CaCu5-type SrCu$_{5}$ was studied in PBEsol, where its average DOS within approximately ±0.2 eV of the Fermi level equals 0.493 states/eV per atom. Within LDA, SnSi$_{2}$ (P6/mmm, No. 191) (remark: doubtful: it relaxed to a cell whose proportions differ from the given one's by over 8%) is found to have an average DOS within approximately ±0.2 eV of the Fermi level of 0.547 states/eV per atom, an average v$_{F}$ of 10.99 10⁵ m/s and an E − E(I41/amd) of 164.5 meV per atom. orthorhombic NiGe (Pnma) (+1% biaxial strain in the (001) plane) was studied in PBE, where its average DOS within approximately ±0.2 eV of the Fermi level equals 0.288 states/eV per atom. Pb$_{2}$ZrRuO$_{6}$ (Fm$\bar{3}$m, No. 225) was studied in WC, where its average DOS within approximately ±0.2 eV of the Fermi level equals 0.289 states/eV per atom, its spin polarisation of the electronic states near the Fermi level equals -78.48 % and its largest local spin magnetic moment μ$_{spin}$ equals 1.212 Bohr magnetons. Within PBEsol, Fe6PtAu (P4/mmm) (+0.75% uniaxial strain along [110]) is found to have an average DOS within approximately ±0.2 eV of the Fermi level of 1.000 states/eV per atom, a spin polarisation of the electronic states near the Fermi level of -60.58 %, a largest local spin magnetic moment μ$_{spin}$ of 2.661 Bohr magnetons, a strain energy E$_{s}$ of 0.387 meV per atom and a longitudinal stress in uniaxial tension (+) or compression (−) of 1.280 GPa. PdFe (Pm$\bar{3}$m, No. 221) was studied in PBE (remark: not the ground state), where its average DOS within approximately ±0.2 eV of the Fermi level equals 1.484 states/eV per atom, its average v$_{F}$ equals 2.785 10⁵ m/s, its spin polarisation of the electronic states near the Fermi level equals -81.96 % and its largest local spin magnetic moment μ$_{spin}$ equals 3.165 Bohr magnetons. In the lab, PdFe (CuAu type, P4/mmm) shows an ordered moment of 2.9 μB (for Fe, ordered state). Within PBEsol, YPt$_{2}$InP (P4/nmm, No. 129) is found to have an average DOS within approximately ±0.2 eV of the Fermi level of 0.653 states/eV per atom. AgInBr$_{4}$ (P3m1, No. 156) was studied in LDA, where its average DOS within approximately ±0.2 eV of the Fermi level equals 0.733 states/eV per atom. Within vdW-DF-cx, BaGa$_{2}$H$_{2}$ (P$\bar{3}$m1, No. 164) (uniaxial [0001] strain of +3%) is found to have an average DOS within approximately ±0.2 eV of the Fermi level of 0.058 states/eV per atom, a strain energy E$_{s}$ of 2.796 meV per atom and a longitudinal stress in uniaxial tension (+) or compression (−) of 1.665 GPa. Within PBEsol, La$_{6}$HgInC$_{2}$ (P4/mmm, No. 123) is found to have an average DOS within approximately ±0.2 eV of the Fermi level of 0.980 states/eV per atom. hcp Cd was studied in PBE+D3(BJ), where its average DOS within approximately ±0.2 eV of the Fermi level equals 0.226 states/eV per atom and its average v$_{F}$ equals 14.01 10⁵ m/s. Ba$_{2}$TiTaO$_{6}$ (P4/mmm, No. 123) (pressurized to 12 GPa) was studied in PBE, where its average DOS within approximately ±0.2 eV of the Fermi level equals 0.190 states/eV per atom. Within PBE, HfMoN$_{2}$ (P$\bar{3}$m1, No. 164) (under biaxial strain of -4.5% in the (0001) plane) is found to have an average DOS within approximately ±0.2 eV of the Fermi level of 0.221 states/eV per atom, an average v$_{F}$ of 4.060 10⁵ m/s, a strain energy E$_{s}$ of 86.49 meV per atom and an average of the two in-plane principal stresses (tension taken as positive) of -30.56 GPa. Within PBE, rock-salt SiC (Fm$\bar{3}$m, No. 225) (uniaxial [111] strain of +1.2%) is found to have an average DOS within approximately ±0.2 eV of the Fermi level of 0.159 states/eV per atom, an average v$_{F}$ of 5.082 10⁵ m/s, a strain energy E$_{s}$ of 2.480 meV per atom and a longitudinal stress in uniaxial tension (+) or compression (−) of 7.775 GPa. Within r2SCAN, Hf$_{3}$Nb$_{3}$C$_{4}$ (P3m1, No. 156) (pressurized to 2.5 GPa) is found to have an average DOS within approximately ±0.2 eV of the Fermi level of 0.427 states/eV per atom. Cu2CoMnO4 (I-4m2) (+1% biaxial strain in the (001) plane, other dimensions held) was studied in PBEsol (remark: doubtful), where its average DOS within approximately ±0.2 eV of the Fermi level equals 0.463 states/eV per atom, its spin polarisation of the electronic states near the Fermi level equals 26.84 % and its strain energy E$_{s}$ equals 2.522 meV per atom. A two-dimensional crystal of ZrPtSe$_{3}$Te was studied in PBEsol, where its average DOS within approximately ±0.2 eV of the Fermi level equals 0.254 states/eV per atom. GdTaP2Cl2 (R-3m) was studied in r2SCAN (remark: doubtful), where its average DOS within approximately ±0.2 eV of the Fermi level equals 0.156 states/eV per atom and its spin polarisation of the electronic states near the Fermi level equals 35.51 %. Within optB88-vdW, PtAgCuAl (Pmmm) is found to have an average DOS within approximately ±0.2 eV of the Fermi level of 0.371 states/eV per atom and an average v$_{F}$ of 7.354 10⁵ m/s. Within LAK, W5Mo3 (P2) (+3.38% shear strain between [001] and [010]) is found to have an average DOS within approximately ±0.2 eV of the Fermi level of 0.411 states/eV per atom. MnInAl (Fmmm) (-2.4% biaxial strain in the (010) plane) was studied in PBEsol, where its average DOS within approximately ±0.2 eV of the Fermi level equals 0.571 states/eV per atom, its spin polarisation of the electronic states near the Fermi level equals -8.05 %, its largest local spin magnetic moment μ$_{spin}$ equals 1.525 Bohr magnetons, its strain energy E$_{s}$ equals 10.41 meV per atom and its average of the two in-plane principal stresses (tension taken as positive) equals -4.082 GPa. Within LDA, InAlB2P4 (R3m) is found to have an average DOS within approximately ±0.2 eV of the Fermi level of 0.080 states/eV per atom. tetragonal Hf1 Nb1 O4 (P4̄m2) (ε = +1.5% along [100], all other strain components zero) was studied in BLYP, where its average DOS within approximately ±0.2 eV of the Fermi level equals 0.683 states/eV per atom, its strain energy E$_{s}$ equals 2.853 meV per atom and its longitudinal stress in uniaxial tension (+) or compression (−) equals 5.095 GPa. Na2MgCd (P63/mmc) (+4.5% uniaxial strain along [1-100]) was studied in LDA, where its average DOS within approximately ±0.2 eV of the Fermi level equals 0.476 states/eV per atom, its strain energy E$_{s}$ equals 3.653 meV per atom and its longitudinal stress in uniaxial tension (+) or compression (−) equals 0.893 GPa. Within PBE+D3(BJ), FeTaP$_{2}$I$_{2}$ (P$\bar{6}$m2, No. 187) is found to have an average DOS within approximately ±0.2 eV of the Fermi level of 0.611 states/eV per atom, a spin polarisation of the electronic states near the Fermi level of -38.13 % and a largest local spin magnetic moment μ$_{spin}$ of 1.458 Bohr magnetons. Within r2SCAN, MgAg (Pm$\bar{3}$m, No. 221) is found to have an average DOS within approximately ±0.2 eV of the Fermi level of 0.265 states/eV per atom and an average v$_{F}$ of 13.78 10⁵ m/s. Within PBE, CaCu5-type LaNi$_{5}$ is found to have an average DOS within approximately ±0.2 eV of the Fermi level of 0.991 states/eV per atom, a spin polarisation of the electronic states near the Fermi level of -36.80 % and a largest local spin magnetic moment μ$_{spin}$ of 0.341 Bohr magnetons. Within TPSS, L12 Cu3Ag (Pm-3m) (+2% biaxial strain in the (001) plane, other dimensions held) is found to have an average DOS within approximately ±0.2 eV of the Fermi level of 0.285 states/eV per atom, a strain energy E$_{s}$ of 5.487 meV per atom and an average of the two in-plane principal stresses (tension taken as positive) of 5.441 GPa. Within AM05, LiPdGa$_{2}$ (Fm$\bar{3}$m, No. 225) (under biaxial strain of +2.4% in the (001) plane) is found to have an average DOS within approximately ±0.2 eV of the Fermi level of 0.243 states/eV per atom, an average v$_{F}$ of 10.29 10⁵ m/s, a strain energy E$_{s}$ of 3.144 meV per atom and an average of the two in-plane principal stresses (tension taken as positive) of 1.346 GPa. CdPbAsCl (P3m1, No. 156) (pressurized to 1.5 GPa) was studied in rev-vdW-DF2, where its average DOS within approximately ±0.2 eV of the Fermi level equals 0.215 states/eV per atom. Within r2SCAN, Mn$_{3}$RhN (Pm$\bar{3}$m, No. 221) (remark: doubtful) is found to have an average DOS within approximately ±0.2 eV of the Fermi level of 1.267 states/eV per atom. Within RPBE, Ti2Sn (P63/mmc) (remark: doubtful) is found to have an average DOS within approximately ±0.2 eV of the Fermi level of 0.573 states/eV per atom.